DFT results

formula  symmetry  theory  formation energy from the elements [eV/atom]
cubic Ba2InNpO6  Fm-3m, No. 225  r2SCAN  -2.96
tetragonal Cs2PdI2Br4  I4/mmm, No. 139  r2SCAN+rVV10  -1.12
orthorhombic ScHf2Co4Si4  Immm, No. 71  r2SCAN  -0.74
monoclinic Th6AsP2S3  C2/m, No. 12  r2SCAN  -1.88
monoclinic La3Ag7Si4  C2/m, No. 12  r2SCAN  -0.37
beta-zirconium  -  r2SCAN  0.13
CsTlZnF6  Imma  r2SCAN  -2.46
tetragonal ZrRh4Sn3  I4/mmm, No. 139  r2SCAN  -0.55
C18H36N8O8S2  P-1  r2SCAN+rVV10  -0.42
monoclinic Rb3TlO3  C2/m, No. 12  r2SCAN  -1.20
monoclinic Cu2O2F  C2/c, No. 15  r2SCAN  -0.93
cubic NiSn2  Fm-3m, No. 225  r2SCAN  -0.13
triclinic Tl5UTe5  P-1, No. 2  r2SCAN+rVV10  -0.43
monoclinic Pb2HgS3  C2/m, No. 12  r2SCAN+rVV10  -0.48
orthorhombic Cs5Au4Br  Immm, No. 71  r2SCAN  -0.65
Ba7I2Cl12  P-6  r2SCAN+rVV10  -2.91
Ti3Ni2Pd3  Immm  r2SCAN  -0.49
CsVSe2S  P-1  r2SCAN+rVV10  -1.12
orthorhombic Sc2RhPt5  Pbam, No. 55  r2SCAN  -1.05
orthorhombic Ce3Rh2Si2  Pbcm, No. 57  r2SCAN  -0.91
tetragonal Ta2IrAu  P4/mmm, No. 123  r2SCAN  -0.36
trigonal ordered W0.75Mo0.25Mn2  P3m1, No. 156  r2SCAN  0.12
trigonal CsPuSnCl6  P312, No. 149  r2SCAN+U  -1.97
orthorhombic Ti2PdN  Cmcm, No. 63  r2SCAN  -1.27
triclinic RbMg2PuCl8  P-1, No. 2  r2SCAN+rVV10  -2.25
VNi  Pmma  r2SCAN  -0.20
tetragonal Y2Mn3Si5  P4/mnc, No. 128  r2SCAN  -0.58
triclinic C12H11NO3S2  P-1, No. 2  r2SCAN+rVV10  -0.19
rhombohedral LaAg2Zn9  R-3m, No. 166  r2SCAN  -0.17
orthorhombic Cu2SiSe3  Imm2, No. 44  r2SCAN  -0.35
rhombohedral Hf2ZrMn9  R-3m, No. 166  r2SCAN  -0.09
rhombohedral Li4PaHf3S8  R-3m, No. 166  r2SCAN  -1.68